Computed values

With r²SCAN, we obtain for decohesion between adjacent (10-10) planes in hexagonal AuSn [P63/mmc, No. 194] (NiAs-type structure) (remark: this method missed its lab check; leaves out plastic flow and lattice trapping) a Griffith mode-I fracture toughness (lowest over the crack front's directions) of 0.259 MPa m^0.5 and a Griffith mode-I fracture toughness (highest over the crack front's directions) of 0.321 MPa m^0.5. Calculations on decohesion between adjacent (100) planes in cubic barium difluoride [Fm-3m, No. 225] (fluorite-type structure) with r²SCAN (remark: this method missed its lab check; leaves out plastic flow and lattice trapping) yield a Griffith mode-I fracture toughness of 0.32 MPa m^0.5. With r²SCAN, we obtain for decohesion between adjacent (111) planes in cubic boron monophosphide [F-43m, No. 216] (remark: this method missed its lab check; may depend on the slab's thickness; leaves out plastic flow and lattice trapping) a Griffith mode-I fracture toughness of 1.38 MPa m^0.5. Calculations on decohesion between adjacent (10-10) planes in trigonal Pd2Al3 [P-3m1, No. 164] (D513 structure) with r²SCAN (remark: this method missed its lab check; leaves out plastic flow and lattice trapping) yield a Griffith mode-I fracture toughness (lowest over the crack front's directions) of 0.78 MPa m^0.5 and a Griffith mode-I fracture toughness (highest over the crack front's directions) of 0.80 MPa m^0.5.